DFT results

We ran r²SCAN on Ni5RuAl6 [Cmmm] and found that its ħω_p (intraband, unscreened) is 5.01 eV, its minimum unscreened plasma energy over polarizations is 4.64 eV, its lowest plasmon energy is 19.75 eV, its plasmonic quality factor −ε_1/ε_2 at 633 nm is 0.11, its solar absorptance at zero transmittance is 39 % and its visible light transmittance of a 10 nm film is 38 %.

We ran r²SCAN on IrMoTi₂ [Fm3̄m] and found that its ħω_p (intraband, unscreened) is 5.73 eV, its lowest plasmon energy is 13.49 eV, its solar absorptance at zero transmittance is 39 %, its visible light transmittance of a 10 nm film is 13 % and its mean interband ε″ (800–2500 nm) is 31.

When La3Zn2Ge4 [C2/m] is calculated with r²SCAN, the ħω_p (intraband, unscreened) is 2.45 eV, the minimum unscreened plasma energy over polarizations is 1.92 eV, the lowest plasmon energy is 13.74 eV, the solar absorptance at zero transmittance is 47 %, the visible light transmittance of a 10 nm film is 22 % and the hyperbolic window width is 0.00 eV.

We ran r²SCAN on Ca₃In₄Sc [P4/mmm] and found that its ħω_p (intraband, unscreened) is 4.69 eV, its minimum unscreened plasma energy over polarizations is 3.98 eV, its lowest plasmon energy is 11.55 eV, its plasmonic quality factor −ε_1/ε_2 at 633 nm is 0.32, its solar absorptance at zero transmittance is 38 % and its visible light transmittance of a 10 nm film is 27 %.